crystal	theory	remark	rate constant k(25 °C) per path for hops along the step's lower edge [s⁻¹]	rate constant k(100 °C) per path for hops along the step's lower edge [s⁻¹]	rate constant k(250 °C) per path for hops along the step's lower edge [s⁻¹]	rate constant k(400 °C) per path for hops along the step's lower edge [s⁻¹]
isolated Au atom adsorbed at the B-type ledge of Ir(111) (triangular microfacet geometry)	transition-state theory on RPBE with r2SCAN+rVV10's prefactor	the same calculation in r2SCAN+rVV10 missed its lab check on barriers	1.5e+06	2.4e+07	5.7e+08	3.3e+09
isolated Zr atom adsorbed at the B-type ledge of Ru(0001) (triangular microfacet geometry)	transition-state theory on r2SCAN+rVV10 with PBEsol's prefactor	this method missed its lab check on barriers; the slab's magnetism may be an artefact	6e+07	4.8e+08	5.1e+09	1.9e+10
isolated Sb adatom at the A step of stepped Pt(111) (square microfacet)	transition-state theory on r2SCAN+rVV10 with PBEsol's prefactor	this method missed its lab check on barriers; the slab's magnetism may be an artefact	17	3100	1.2e+06	3.1e+07